First-principles data

We ran HSE06 on tetragonal Cu2NiSn (P4/mmm, No. 123) and found that its D(E) averaged from about 0.2 eV below to about 0.2 eV above E_F is 0.295 states/eV per atom and its average electron speed at the Fermi level is 10.21 10⁵ m/s.
We ran r²SCAN+SOC on monoclinic VTaGe4 (C2/m, No. 12) and found that its D(E) averaged from about 0.2 eV below to about 0.2 eV above E_F is 0.332 states/eV per atom.
We ran LDA on tetragonal RuRh (P4/nmm, No. 129) and found that its D(E) averaged from about 0.2 eV below to about 0.2 eV above E_F is 1.020 states/eV per atom and its average electron speed at the Fermi level is 5.642 10⁵ m/s.
When tetragonal Sc2ZrN3 (I4/mmm, No. 139) is calculated with MN15-L, the D(E) averaged from about 0.2 eV below to about 0.2 eV above E_F is 0.165 states/eV per atom.
When orthorhombic Ba2CuAgGe6 (Amm2, No. 38) is calculated with rev-vdW-DF2, the D(E) averaged from about 0.2 eV below to about 0.2 eV above E_F is 0.277 states/eV per atom.
When cubic CoPdAs (F-43m, No. 216) is calculated with r²SCAN+rVV10 (remark: doubtful: a missing or small moment may come from starting with too little spin, or none), the D(E) averaged from about 0.2 eV below to about 0.2 eV above E_F is 0.778 states/eV per atom and the average electron speed at the Fermi level is 3.123 10⁵ m/s.
When Hf2TiC2 (R-3m) is calculated with WC, the D(E) averaged from about 0.2 eV below to about 0.2 eV above E_F is 0.413 states/eV per atom.
When gamma''-NbNi3 (I4/mmm, No. 139) (+1% axial strain in the [110] direction) is calculated with vdW-DF-cx, the D(E) averaged from about 0.2 eV below to about 0.2 eV above E_F is 0.427 states/eV per atom, the average electron speed at the Fermi level is 3.986 10⁵ m/s, the E_strained − E_unstrained is 1.225 meV atom⁻¹ and the σ (uniaxial, tension positive) is 2.943 GPa.